We ran r2SCAN on r2SCAN+rVV10 geometries on a free-standing (011) film of 12 cation layers cut from polar orthorhombic (Pca21) HfO2 (polar axis c, with 3 H2O taken up on each face and 1 × (H⁺ taken off on the positive face and H⁺ added on the negative face) per 37 Å² cell) (remark: not checked against measurements) and found that its surface formation energy (mean of both faces, relative to the crystal and free H2O at 0 K) is -0.2 J/m2, its E − E_ref (ref.: bulk monoclinic P21/c with isolated H2O at 0 K) is 31.0 meV per cation, its bulk energy of the parent phase with respect to monoclinic P21/c bulk is 61.7 meV per cation and its reaction energy per cell of the bare film taking up H2O (negative when exothermic) is -10.596 eV.
When an unsupported 8-cation-layer slab model of the rutile (P42/mnm) TiO2 (100) surface (clean surface) is calculated with PBEsol on r2SCAN+rVV10 geometries (remark: not checked against measurements), the surface formation energy (mean of both faces) is 0.8 J/m2 and the magnitude of the vacuum-level step across the film is 0.01 eV.
We ran LDA on rescaled PBEsol geometries on the (11 9 -1)-oriented surface of Cu (Fm-3m, No. 225) (miscut from (110), without reconstruction) (remark: not checked against measurements) and found that its surface formation energy is 2.1 J/m2.
When a freestanding ZrO2 membrane with (100) faces and 7 cation layers, derived from the monoclinic P21/c polymorph (clean surface) is calculated with r2SCAN on r2SCAN+rVV10 geometries (remark: not checked against measurements), the surface formation energy (mean of both faces) is 2.0 J/m2, the ΔE_tot w.r.t. the bulk P21/c phase is 482.0 meV per cation and the magnitude of the vacuum-level step across the film is 0.28 eV.
When an unsupported 5-cation-layer slab model of the rutile (P42/mnm) GeO2 (100) surface (clean surface) is calculated with r2SCAN+rVV10 (remark: not checked against measurements), the surface formation energy (mean of both faces) is 1.5 J/m2, the total energy referenced to the bulk rutile structure (space group P42/mnm) is 465.6 meV per cation and the magnitude of the vacuum-level step across the film is 0.00 eV.
We ran r2SCAN+rVV10//rev-vdW-DF2 on a (100)-oriented surface of RhSi (Pnma, No. 62) (outer planes as cut: Si/Si/Rh/Rh at depths of 0.0/0.7/1.7/1.8 Å, axes: 5.6 × 3.1 × 6.4 Å) (remark: not checked against measurements) and found that its surface formation energy (at mid-range chemical potentials) is 2.8 J/m2.
We ran RPBE//rev-vdW-DF2 on a (210)-oriented surface of Mo3Si (Pm-3n, No. 223) (outer planes as cut: Mo4Si/Mo/Si/Mo at depths of 0.0/0.5/1.1/1.6 Å) (remark: not checked against measurements) and found that its surface formation energy (at mid-range chemical potentials) is 2.7 J/m2.
When an unsupported 8-cation-layer (011) slab cleaved from ferroelectric o-Hf0.5Zr0.5O2 (Pca21) (polarization along the c axis, alternating Hf/Zr layers, per 37 Å² surface cell: 2 adsorbed H2O per side, 1 H⁺ moved from the positive to the negative side) is calculated with LDA on r2SCAN+rVV10 geometries (remark: not checked against measurements), the surface formation energy (mean of both faces, relative to the crystal and free H2O at 0 K) is 0.2 J/m2, the E − E_ref (ref.: bulk monoclinic P21/c with isolated H2O at 0 K) is 91.5 meV per cation and the bulk energy of the parent phase with respect to monoclinic P21/c bulk is 43.3 meV per cation.
When a (110)-oriented surface of Rh2Si (Pnma, No. 62) (outer planes as cut: Rh/Rh/Rh/Si at depths of 0.0/0.2/0.6/0.8 Å, axes: 5.5 × 3.9 × 7.4 Å) is calculated with rev-vdW-DF2 (remark: not checked against measurements), the surface formation energy (at mid-range chemical potentials) is 2.6 J/m2, the surface formation energy (Si-poor limit) is 2.6 J/m2 and the surface formation energy (Si-rich limit) is 2.7 J/m2.
We ran r2SCAN+rVV10//rev-vdW-DF2 on a (213)-oriented surface of TaAl3 (I4/mmm, No. 139) (outer planes as cut: Al/Ta/Al/Al at depths of 0.0/0.4/0.7/1.1 Å, axes: 3.8 × 3.8 × 8.6 Å) (remark: not checked against measurements) and found that its surface formation energy (at mid-range chemical potentials) is 2.4 J/m2.
When a wurtzite GaN (10-10) slab model (space group P63mc, 6 cation layers, no substrate) (2 by 1 cell, each surface having taken up 1 NH3 for every 33 Å²) is calculated with r2SCAN+rVV10 (remark: not checked against measurements), the surface formation energy (mean of both faces, relative to the crystal and free NH3 at 0 K) is 1.0 J/m2, the ΔE vs. bulk WZ (P63mc) + free NH3 at 0 K is 177.1 meV per cation and the adsorption energy per NH3 relative to the bare film (negative if favorable) is -2.196 eV.
When a (375)-oriented surface of TiN (Fm-3m, No. 225) (unreconstructed, vicinal to N-ended (111), lowest-energy edge termination in PBEsol at midway chemical potentials, whose least coordinated atom is N with 3 neighbours, with 1 fewer N atom per period than the crystal and its terraces would have) is calculated with LDA on rescaled PBEsol geometries (remark: not checked against measurements), the surface formation energy (chemical potentials midway between the pure elements' limits) is 3.3 J/m2.
When a (110)-oriented surface of TiSi2 (Fddd, No. 70) (outer planes as cut: Ti2/Si2/Si2/Ti2 at depths of 0.0/0.7/1.4/2.1 Å, axes: 4.8 × 8.3 × 8.5 Å) is calculated with rev-vdW-DF2 (remark: not checked against measurements), the surface formation energy (at mid-range chemical potentials) is 2.8 J/m2, the surface formation energy (Si-poor limit) is 2.7 J/m2 and the surface formation energy (Si-rich limit) is 2.8 J/m2.
When the (112) surface of MoSi2 (I4/mmm) (outer planes as cut: Si/Mo/Si/Si at depths of 0.0/0.6/1.3/2.0 Å, axes: 3.2 × 3.2 × 7.9 Å) is calculated with rev-vdW-DF2 (remark: not checked against measurements), the surface formation energy is 2.6 J/m2.
When a freestanding Al2O3 thin film with (100) surfaces and 6 cation layers derived from the bulk θ structure (C2/m) (2×1 slab with NH3 adsorbed on both sides, 2 per 33 Å² on each, indexed to a 11.8 × 2.9 × 5.6 Å cell) is calculated with r2SCAN on r2SCAN+rVV10 geometries (remark: not checked against measurements), the surface formation energy (mean of both faces, relative to the crystal and free NH3 at 0 K) is 0.2 J/m2, the excess energy over the bulk corundum-type α phase (space group R-3c) and isolated NH3 at 0 K is 86.4 meV per cation, the energy of the crystal that it was cut from relative to the bulk α (corundum, R-3c) phase is 54.6 meV per cation and the adsorption energy per NH3 relative to the bare film (negative if favorable) is -0.620 eV.
We ran rev-vdW-DF2 on a (101)-oriented surface of IrSi (Pnma, No. 62) (outer planes as cut: Si/Si/Si/Ir2 at depths of 0.0/1.0/1.5/1.7 Å, axes: 5.6 × 3.3 × 6.3 Å) (remark: not checked against measurements) and found that its surface formation energy (at mid-range chemical potentials) is 2.5 J/m2, its surface formation energy (Si-poor limit) is 2.7 J/m2 and its surface formation energy (Si-rich limit) is 2.2 J/m2.
Experimentally, Al (Fm-3m) has a mean surface energy of 0.98 J/m² (crystal-vapor). When a (100)-oriented surface of Al (Fm-3m, No. 225) (no reconstruction) is calculated with RPBE on rescaled PBEsol geometries (remark: not checked against measurements), the surface formation energy is 0.9 J/m2.